a free-standing (101) film of 2 cation layers cut from tetragonal (P42/nmc) HfO2, indexed on a 3.6 × 3.6 × 5.2 Å cell, bare by HSE06 on r²SCAN+rVV10 geometries (remark: not checked against measurements; the k-mesh can miss a band edge) → IP (average of both sides) 7.85 eV, EA (average of both surfaces) 1.76 eV, calculated band gap E_g (counting any surface states) 6.09 eV
orthorhombic Pca2_1 HfO2 with La and Sc on 3.12% and 3.12% of the cation sites and compensating V_O on 1.56% of the O sites, no applied stress, random alloy modelled by one Hf30LaScO63 SQS, single-domain, axis convention: 1 the longest axis, 3 parallel to P on the fluorite-referenced branch by r²SCAN+rVV10 (remark: not checked against measurements) → second-order elastic constant C44 94 GPa, second-order elastic constant C55 91 GPa, second-order elastic constant C66 127 GPa
monoclinic zirconia (P2_1/c), substitutional carbon impurity at the oxygen site (CO), most stable geometry for each charge state by DD-r²SCAN (remark: not checked against measurements) → relaxation volume ΔV_rel of the +3 charge state, Fermi energy at the valence band edge -3.9 Å³, relaxation volume in charge state +3 with the Fermi level at the conduction band minimum -3.0 Å³
InGaZnO4 (amorphous, quench rate = 3 K/ps), Zn atom (bonded to 3 O and 1 H; to 4 O without the defect; 1.69 Å from the defect) at an O vacancy holding one H (charge +1; as H on metal; the missing O was bonded to 2 Ga and 2 Zn; nearest metals Zn at 1.6 Å, Zn at 2.2 Å, Ga at 2.3 Å, Ga at 2.6 Å and Ga at 3.5 Å) by DFT-r2SCAN (remark: such values missed their lab check; a learned potential made the glass) → ⁶⁷Zn NQCC (C_Q) 18.1 MHz, EFG tensor asymmetry 0.62
clean Si(001)-2×1, reaction H2O(g) → OH* + H* (dissociative adsorption) at the two atoms of one dimer (bare Ge and bare Ge), 2.36 nm² cell by RPBE//r²SCAN+rVV10 (remark: not checked against measurements) → product energy referenced to the separated reactants -0.68 eV
surface reaction BO(ads) → B(ads) + O(ads) on Si-terminated NiSi2(111) by r²SCAN+rVV10//rev-vdW-DF2 (remark: not checked against measurements) → surface reaction energy ΔE, each adsorbate in its own cell 2.00 eV
periclase (magnesium oxide), substitutional nitrogen impurity at the oxygen site (NO), charge 0, spin 1/2, about D3d symmetry, nucleus: O with 6 Mg at 2.10 Å, 5.94 Å from the atom with the most spin, mean of 6 alike by DD-PBE0 on HSE06 geometries → ¹⁷O A_iso -0.21 MHz, axial component of the ¹⁷O hyperfine tensor, (A∥ − A_iso)/2 -0.19 MHz, ¹⁷O quadrupole coupling constant -0.04 MHz, atomic spin population (Voronoi partitioning) 0.001 electrons
amorphous SiO2 with 4.1 OH per nm², carrying the product of O-H* + Mo(cht)(CO)3 → O-Mo(CO)3(cht·H)*, reaction Mo(CO)3(cht·H)* + H2 → MoH(CO)3* + cht·H2, 1.45 nm² supercell, gas pressure 10 Pa by transition-state theory on ωB97M-V//r²SCAN+rVV10 (remark: not checked against measurements; one patch of a glass that a learned potential made; the slab has a lower form) → log10(net TOF / s⁻¹) at 150 °C, without competing reactions -13.0, log10(net TOF / s⁻¹) at 250 °C, without competing reactions -10.1, log10(net TOF / s⁻¹) at 350 °C, without competing reactions -8.1, log10(net TOF / s⁻¹) at 450 °C, without competing reactions -6.7
carbon (Fd-3m), substitutional indium impurity (InC), q = +1, spin state 2S = 2 by DFT-PBEsol (remark: rough, as its spin state depends on the k-points) → d(In–C) to the closest C atom 1.87 Å, In–C stretching force constant for the nearest C atom 31.3 eV/Å², interatomic distance r between In and its 2nd–4th closest C atoms 1.92 Å, In–C stretching force constant for the 2nd to 4th nearest C atoms 23.3 eV/Å²
Ge DB backed by three Ge atoms near the Ge(001)/GeO2 interface, Ge side of interface 1, d = 0.8 Å by DFT-HSE06 (remark: one site in one model; this method failed its lab check on Si and SiC) → energy of the 0/-1 charge transition level above the valence-band maximum of germanium 0.06 eV, (0/-1) charge transition level below the CBM of Ge 0.61 eV, thermodynamic transition level ε(0/-1) relative to the valence band maximum of amorphous GeO2 3.61 eV, E_c − E(0/-1), amorphous GeO2 1.58 eV
an isolated pair of neutral As and Se atoms, lowest electronic state found, relative to the separate atoms by scalar-relativistic LDA (remark: not checked against measurements) → energy relative to the separated atoms at R = 1.2 Å 48.95 eV, energy relative to the separated atoms at R = 1.3 Å 30.07 eV, energy relative to the separated atoms at R = 1.4 Å 17.38 eV, energy relative to the separated atoms at R = 1.5 Å 8.896 eV, energy relative to the separated atoms at R = 1.6 Å 3.301 eV, energy relative to the separated atoms at R = 1.8 Å -2.542 eV
amorphous In-Ga mixed oxide with a molar In-to-Ga ratio of 3:1, In atom (bonded to 5 O; to 6 O without the defect; 2.40 Å from the defect) at an O vacancy (charge +2; the missing O was bonded to 3 In; nearest metals In at 2.3 Å, In at 2.4 Å, In at 2.5 Å, In at 2.8 Å and Ga at 3.7 Å) by DFT-r2SCAN (remark: not checked against measurements; a learned potential made the glass; without the cell's charged background, about 0.2 eV higher per unit of positive charge; with the core hole its sign may differ) → initial-state ΔBE(In 1s) vs. the In mean in the defect-free film 0.43 eV, initial-state indium 1s core-electron binding energy minus that of the same atom without the defect 0.37 eV
elementary step *Al(CH3)2 + *RhCl3 → *Al(CH3)2Cl + *RhCl2 on the Rh(111) surface by RPBE//rev-vdW-DF2 (remark: close to its periodic image, so may depend on the cell's size; only an estimate, as no saddle converged) → activation energy relative to the separately adsorbed reactants 0.28 eV
coherently strained W on V(110), 1 ML film by r²SCAN+rVV10 (remark: the slab's magnetism may be an artefact) → work function (WF) 5.22 eV, shortest distance between the first layer and substrate V atoms 2.64 Å, atoms-in-molecules (AIM) charge per atom of the first layer -0.35 e, abs(μ_spin) per atom (Hirshfeld, top layer) 0.00 μB, d-band center of the top layer relative to the Fermi level 0.20 eV
silicon-rich amorphous SiN:H containing 13 at.% hydrogen (modeled as Si52N56H16), reaction Si-N + HF → Si-F + H-N of one molecule with one Si-N bond, a single typical 1.75 Å bond between the attacked Si (bound to 4 N) and the leaving N (bound to 3 Si, angles to the bond 118° and 127°) by PBE0-D3(BJ) on r²SCAN+rVV10 geometries (remark: the glass is a bond-switching model; the attacked bond doesn't fully break) → calculated band gap E_g of the simulation cell (Γ point, product) 4.05 eV
bare AlN (10-10) substrate, C atom (bonded to 3 H and O) of intact adsorbed MeOH, at a coverage of 1.08/nm² by PBEsol ΔSCF on r²SCAN+rVV10 geometries (remark: not checked against measurements; at best metastable, as a reacted form is lower) → C 1s XPS chemical shift from C bound to 3 H and one O in gaseous methanol -0.35 eV
O at the Σ75 (3 -4 0)/(2 -11 10) 52.2° asymmetric GB in CsCl-type RuAl, lowest-energy structure located, 3.0 solutes per nm² by r²SCAN + Landauer transport (remark: this method missed its lab check on pure metals' clean boundaries) → solute-induced increase in specific grain boundary resistance 0.244 fΩ m², RA product 1.58 fΩ m², average electron reflection coefficient, incident from the (3 -4 0) grain 68.3 %, average electron reflection coefficient, incident from the (2 -11 10) grain 68.4 %, conductance per area from the Landauer formula 0.4310 ×10¹⁵ S/m²
4H-silicon carbide (P6_3mc), complex of a silicon-on-carbon antisite and hydrogen in an interstitial position (Si(C)–H(i)), 4H polytype, charge 0, spin 1/2, on the hexagonal site of C, about Cs symmetry, nucleus: Si with 1 H at 1.84 Å, 3 C at 1.87 to 1.88 Å and 1 Si at 2.18 Å, 1.84 Å from the atom with the most spin by PBEsol on HSE06 geometries (remark: this charge is never the stable one) → atomic spin population (Voronoi partitioning) 0.086 electrons
F-transfer step from adsorbed BHF2 to the Mo(321) surface, BHF2* → BHF* + F* by optB88-vdW//rev-vdW-DF2 (remark: not checked against measurements) → surface reaction energy ΔE, each adsorbate in its own cell -0.90 eV
gas-phase dissociation TiCl(OEt)⁺ → TiCl + OEt⁺ (rearranged) by ωB97M-V//ωB97X-D3(BJ) (remark: not checked against measurements; unsure, as CCSD(T) disagrees) → D(0 K) 3.95 eV
normal spinel magnesium aluminate, substitutional copper impurity at the aluminum site (CuAl) by DD-RSH-CAM (remark: less sure for a partly filled d or f shell; the host's gap may be too wide; this method missed its lab check) → charge-state transition level (+/0) referenced to the VBM 1.45 eV, charge-state transition level (+/0) under the CBM 7.78 eV, charge-state transition level (0/-) referenced to the VBM 3.79 eV, charge-state transition level (0/-) under the CBM 5.45 eV, charge-state transition level (-/2-) referenced to the VBM 7.83 eV, charge-state transition level (-/2-) under the CBM 1.41 eV
amorphous In-Zn oxide (In:Zn = 1:3), O atom (bonded to 2 In and 2 Zn at 1.94 to 2.31 Å), defect-free, quenched sample 3 by r²SCAN with semicore states (remark: such values missed their lab check; a learned potential made the glass) → ¹⁷O quadrupole coupling constant (C_Q) 3.53 MHz
gaseous SeCl(SMe), name: chloro(methanethiolato)selenium by ωB97M-V without VV10//ωB97X-D3(BJ) (remark: not checked against measurements) → isotropic static electronic polarizability 11.8 Å³
rutile TiO2 with 1 Sr for Ti and 2 interstitial H in 8 formula units, lowest arrangement found, stress-free, space group Cm, the ideal rutile cell's axes a ≤ b, single domain at 0 K and fixed strain by r²SCAN+rVV10 with PBEsol's Born charges and ε∞ (remark: this method missed its lab check; the rutile cell is partly reconstructed; functionals disagree on how polar it is; undoped rutile TiO2 comes out much too soft) → differential permittivity along b averaged over fields from −1 to +1 MV/cm 45.9, induced polarisation along the b axis at 1 MV/cm, in the stiffer sense 3.85 μC/cm², energy storage density at 1 MV/cm along b, in the stiffer direction 1.91 J/cm³, b-axis polarisation at 1 MV/cm relative to zero field (softer sense) 4.11 μC/cm², energy-storage density W at E = 1 MV/cm (E ∥ b, softer polarity) 2.07 J/cm³
bare Cu(111) surface, etch step HCl(g) → Cl (on 3 Cu) + H (on 3 Cu) (HCl breaking its H-Cl bond), lateral cell area of 0.88 nm² by RPBE//r²SCAN+rVV10 (remark: not checked against measurements) → reaction barrier with respect to the adsorbed reactant 0.41 eV, transition-state energy relative to the separated reactants 0.53 eV, reverse activation barrier, E_a,rev 1.14 eV, overall barrier height, max(E_j − E_i) for state j after state i 0.53 eV
initially clean Ru(0001) after adsorption of 5.3 F atoms per nm², removal of one surface atom as RuF4(g), lateral cell area of 0.76 nm² by rev-vdW-DF2//r²SCAN+rVV10 (remark: not checked against measurements; an upper bound) → lowest removal energy found among the sites, with any ligands supplied by the surface 7.06 eV
Br-covered Si(111), reaction H2(g) + Br* → H* + HBr(g) (exchange with a surface group; the two bonds swap partners) at a surface Si atom, 1.15 nm² cell by HSE06-D3(BJ)//r²SCAN+rVV10 (remark: not checked against measurements) → reaction energy after desorption of the gaseous product, relative to the separated reactants 0.76 eV, reaction energy excluding product desorption (separated reactants to adsorbed products) 0.48 eV, desorption energy of the gas-phase product 0.29 eV
gas-phase dissociative ionization e⁻ + MoPhCl5 → MoCl5 + Ph⁺ + 2 e⁻ by r²SCAN-D4//ωB97X-D3(BJ) (remark: not checked against measurements) → E_th (thermochemical, 0 K) 9.05 eV
H2PO4⁻-assisted Si–O hydrolysis step in the aqueous etching of SiO2 (modeled by the Si(OH)2F-OSi(OH)3 cluster), 1 M etchant, 3 more waters treated explicitly, associative channel by PBE0-D3(BJ)/SMD//B3LYP-D4 (remark: this method missed its lab check) → Gibbs free energy of the reactant complex relative to the separated reactants at 25 °C -29.1 kJ mol⁻¹, activation free energy from the separated reactants to the first transition state (Si–O bond formation) at 25 °C 20.1 kJ mol⁻¹, Gibbs free energy of the first intermediate (adduct) relative to the separated reactants at 25 °C 9.5 kJ mol⁻¹, ΔG(IM2) relative to isolated reactants (adduct, T = 25 °C) 19.3 kJ mol⁻¹, Gibbs free energy of TS3 (H transfer) relative to the separated reactants at 25 °C 35.9 kJ mol⁻¹, G_rel of the 3rd intermediate (adduct, T = 25 °C, zero at isolated reactants) 33.4 kJ mol⁻¹
Sc:Hf0.5Zr0.5O2, tetragonal P42/nmc, 6.25% cation-site substitution with 1.56% compensating and 1.56% additional uncompensated O-site vacancies, zero stress, one Hf15Zr15Sc2O62 special quasirandom structure (SQS) by HSE06 on r²SCAN+rVV10 geometries (remark: not checked against measurements) → calculated band gap E_g (counting any defect levels) 2.17 eV
β-Si3N4(0001) termination carrying 6.0 NH2 + 6.0 NH per nm², C atom (bonded to 3 H and O; one of 4 alike) of intact adsorbed Hf(OMe)4, at a coverage of 0.67/nm² by HSE06 ΔSCF on r²SCAN+rVV10 geometries (remark: its lab check passed, but had no case like this) → C 1s core ionization energy (relative to the vacuum level of the surface with no adsorbate, calibrated using one experimental peak) 290.43 eV
COOH on the Al/Ni-terminated (110) surface of NiAl by rev-vdW-DF2 (remark: this method missed its lab check) → reaction energy to form it from the gases H2O, CH4 and H2 1.36 eV